First-principles data

Q: What does DFT-PBEsol give for PtPdSi2 (space group Pmc21) (+1.2% biaxial strain in the (010) plane)?
A: The density of electronic states g(E) within roughly 0.2 eV on either side of the Fermi level is 0.240 states/eV per atom, the strain-induced change in total energy is 3.091 meV/atom and the mean in-plane stress (negative in compression) is 2.888 GPa.

Task: estimate the DFT-r2SCAN result for Fe3GaN (space group Pm-3m) (remark: doubtful: a missing or small moment may come from starting with too little spin, or none).
Answer: density of electronic states g(E) within roughly 0.2 eV on either side of the Fermi level 0.711 states/eV per atom

Task: estimate the DFT-PBEsol result for Ba2HfZrP4 (space group P4mm).
Answer: density of electronic states g(E) within roughly 0.2 eV on either side of the Fermi level 0.064 states/eV per atom

Task: estimate the DFT-PBE result for Pb2ZnS2Te (space group I4mm) (using the Pb2SnS2Te cell parameters).
Answer: density of electronic states g(E) within roughly 0.2 eV on either side of the Fermi level 0.220 states/eV per atom

Q: What does DFT-PBEsol give for CsCl-type TiRu?
A: The density of electronic states g(E) within roughly 0.2 eV on either side of the Fermi level is 0.254 states/eV per atom and the mean magnitude of the group velocity on the Fermi surface is 7.358 10⁵ m/s.

Task: estimate the DFT-r2SCAN result for B11 TiCu.
Answer: density of electronic states g(E) within roughly 0.2 eV on either side of the Fermi level 0.582 states/eV per atom and mean magnitude of the group velocity on the Fermi surface 3.925 10⁵ m/s

Q: What does DFT (LDA) give for PdAuSn2 (space group P-3m1) (uniaxial strain ∥ [0001]: +2%, transverse dimensions constant)?
A: The density of electronic states g(E) within roughly 0.2 eV on either side of the Fermi level is 0.344 states/eV per atom and the mean magnitude of the group velocity on the Fermi surface is 9.603 10⁵ m/s.

Task: estimate the DFT-PBE result for Sc2MnSiN4 (space group P-6m2).
Answer: density of electronic states g(E) within roughly 0.2 eV on either side of the Fermi level 0.246 states/eV per atom, spin polarization around the Fermi energy -39.33 % and maximum local spin moment 3.684 μB